PET-OMat-S (machine-learned potential) predicts that Fe<sub>5</sub>Co<sub>6</sub>Al (Immm) (remark: without LO-TO splitting) has an ω<sub>max</sub>(Γ) of 342 cm^-1.

PBEsol gives ScRu<sub>2</sub>CoGa<sub>4</sub> (R-3m) (remark: without LO-TO splitting) an ω<sub>max</sub>(Γ) of 296 cm^-1.

MACE-MPA-0 (machine-learned potential) gives BaLaZn<sub>2</sub>Si<sub>2</sub> (P-3m1) (remark: without LO-TO splitting) an ω<sub>max</sub>(Γ) of 257 cm^-1.

PET-OMat-S (machine-learned potential) gives Li<sub>2</sub>BaSrBi<sub>2</sub> (P-3m1) (remark: without LO-TO splitting) an ω<sub>max</sub>(Γ) of 316 cm^-1.